Simulation summary

* NaAgPbSnCl6 (R3, no. 146): PET-OMat-S (machine-learned potential) elastic stiffness c44 5.14 GPa, highest zone-center phonon frequency of the computed cell 215.8 cm-1, enthalpy of mixing ΔH_mix from the R3 end members Na2PbSnCl6 and Ag2PbSnCl6 3.619 meV per atom, Poisson's ratio νH in the Hill approximation 0.401, longitudinal wave velocity of the polycrystalline aggregate 2.549 km/s, transverse elastic wave velocity in the polycrystal 1.038 km/s
* Pt3STe3Se2 (R3, no. 146): rVV10 electronic density of states near the Fermi level (within about 0.4 eV) 0.346 states/eV per atom, Hill shear modulus 30.82 GPa, VRH-averaged elastic modulus E 78.69 GPa, elastic stiffness c11 148.9 GPa, elastic stiffness c12 51.64 GPa, elastic stiffness c13 37.38 GPa
* Na2N2Cl (C2/m, no. 12): HSE theoretical bandgap 0.00 eV
* Mg2NbO3 (C2/m, no. 12): CHGNet 0.3.0 (machine-learned potential) volume 10.1 Å^3/atom